Ge19S22 [Amm2, no. 38] | r²SCAN+D4 | calculated EP at the smallest direct gap: 1.77 eV
InWO4 [C2/m, no. 12] | r2SCAN | calculated EP at the smallest direct gap: 0.00 eV
KSe3 [C2, no. 5] | r²SCAN+rVV10 | calculated EP at the smallest direct gap: 0.40 eV
copper(II) oxide [I4_1/acd, no. 142] | r²SCAN+U | calculated EP at the smallest direct gap: 0.00 eV | calculated optical absorption edge minus bandgap: 0.20 eV | birefringence value (Δn) at λ = 589 nm: 1.648 | real refractive index (589 nm): 4.35; vs lab value: CuO (C2/c): refractive index 2.54 (extrapolated to infinite wavelength); CuO (tenorite, C2/c): size of the birefringence 0.54 (single crystal)